Computed values

Calculations on a C atom (bonded to O and 2 C, and to As of the surface) of intact adsorbed hexafluoroacetylacetone (enol) on bare In0.5Ga0.5As(110) (coverage 0.69 per nm²) with HSE06 ΔSCF on r2SCAN+rVV10 geometries (remark: not checked against measurements; the alloy is an ordered stand-in) yield a core-level C 1s binding-energy shift (relative to C bonded to O and 2 C in gaseous Hhfac, 1.31, 1.36 and 1.52 Å from its heavy neighbours) of -2.82 eV. With PBEsol ΔSCF on r2SCAN+rVV10 geometries, we obtain for a C atom (in C2H6Al; bonded to 3 H and C) of the adsorbed product of the step O-AlEt2* → O-AlHEt* + CH2=CH2 (earlier: AlEt3 monomer binds at O-H and loses Et as C2H6) on α-cristobalite SiO2(101) with 4.9 single silanols per nm² (coverage 0.61 per nm²) (remark: not checked against measurements; the product may have lower forms) a core-level C 1s binding-energy shift (relative to C bonded to 3 H and C in gaseous AlEt3) of -0.71 eV. With r2SCAN ΔSCF on r2SCAN+rVV10 geometries, we obtain for a C atom (in C2H3O2; bonded to 3 H and C) of reacted acetic acid (split into C2H3O2 (on Ta) and H (on O)) on amorphous Ta2O5 with 4.7 OH per nm² (coverage 0.79 per nm²) (remark: not checked against measurements; one small patch, and a learned potential made the glass; the surface is metastable, as it has a lower form; other products may be lower) a core-level C 1s binding-energy shift (relative to C bonded to 3 H and C in gaseous AcOH) of -2.04 eV, an initial-state part of the C 1s shift (relative to C bonded to 3 H and C in gaseous AcOH) of -0.65 eV and a final-state (screening) part of the C 1s shift (relative to C bonded to 3 H and C in gaseous AcOH) of -1.39 eV. Calculations on a C atom (bonded to 3 H and N; one of 2 alike) of intact adsorbed SiMe3(NMe2) on clean m-HfO2(001) (surface coverage 0.95 nm⁻²) with PBEsol ΔSCF on r2SCAN+rVV10 geometries (remark: not checked against measurements; the surface is metastable, as it has a lower form; a bond of the surface opens) yield a core-level C 1s binding-energy shift (relative to C bonded to 3 H and N in gaseous SiMe3(NMe2)) of 0.20 eV.